Computed values

- Ru3Cu (space group Pmm2): GGA-PBEsol (remark: without LO-TO splitting) highest zone-center phonon 258 cm⁻¹
- Cu4GeSiO8 (space group I-4): MACE-MPA-0 (machine-learned potential) (remark: without LO-TO splitting) highest zone-center phonon 749 cm⁻¹
- ordered Sc0.5In0.5N (space group C2/m), biaxial ε∥ = -0.75%, (001) plane: PET-MAD-S 1.6 (machine-learned potential) (remark: without LO-TO splitting) highest zone-center phonon 619 cm⁻¹
- Co2RuSi (space group Fm-3m): MACE-MPA-0 (machine-learned potential) (remark: without LO-TO splitting) highest zone-center phonon 220 cm⁻¹